Calculated properties

## N-decorated O vacancy near the interface of amorphous HfO2 on amorphous In3GaZn2O8, depth in a-In3GaZn2O8 = 0.5 Å, relative to interface 2
HISS results
remark: one site in one model; includes a wider rearrangement of the stack; the same calculation in HSE06 missed its lab check
(+3/+2) charge transition level above the a-In3GaZn2O8 VBM: 1.47 eV
(+2/+1) charge transition level above the a-In3GaZn2O8 VBM: 1.70 eV

## O vacancy with added NH near the interface of amorphous Al2O3 on amorphous In3GaZn2O8, depth in a-In3GaZn2O8 = 0.4 Å, relative to interface 1
r2SCAN meta-GGA results
remark: one site in one model; a metastable level in HSE06; the glass itself may hold the carrier; includes a wider rearrangement of the stack; the same calculation in HSE06 missed its lab check
(+3/+2) charge transition level above the a-In3GaZn2O8 VBM: 0.88 eV